Simulation summary

Within r2SCAN+rVV10, the reaction O-[C4H12NSi]* + MoO2Br2 → O-MoOBr2(O[C4H12NSi])* at a full inhibitor layer of bis(dimethylamino)dimethylsilane (bound by SiMe2(NMe2)2 + H* → SiC4H12N* + C2H7N; 2.1 per nm²) on amorphous SiO$_{2}$ with 4.1×10¹⁴ OH/cm² (1.45 nm² cell) (remark: one patch of a glass that a learned potential made; the slab has a lower form) is found to have a q$_{B}$(reacting Si, TS) from Bader charge analysis of 3.11 e and a q$_{B}$(reacting Mo, TS) from Bader charge analysis of 2.16 e.
The etch step CH3F(g) → CH3 (on 1 N) + F (on 1 Si) (CH3F breaking its C-F bond) on bare β-Si3N4(0001) (1.50 nm² cell) was studied in r2SCAN+rVV10 (remark: the surface is metastable, as it has a lower form; charges from the smooth valence density), where its Bader charge Q$_{B}$ (reacting Si, TS) equals 3.12 e, its Bader charge Q$_{B}$ (reacting N, TS) equals -2.08 e, its Bader charge Q$_{B}$ (reacting C, TS) equals -0.01 e and its Bader charge Q$_{B}$ (reacting F, TS) equals -0.79 e.